Formula & Case & Functional & Remark & Result \\
\hline
molybdenum ditelluride (MoTe$_{2}$) & Sb-on-Te substitution (Sb$_{Te}$) in a sheet, 7.14% Sb doping & GGA-PBE & doubtful: the moment doesn't fit the electron count, so bands are partly filled on this k-mesh & total spin magnetic moment of the cell 0.551 Bohr magnetons; largest on-site spin moment 0.058 Bohr magnetons \\
cubic antiperovskite Na$_{3}$OCl & neutral O vacancy (V$_{O}$), 35-atom cell, chemical potentials of the pure elements & BLYP & doubtful: it includes the strain energy of another functional's geometry & E$_{form}$ 5.66 eV \\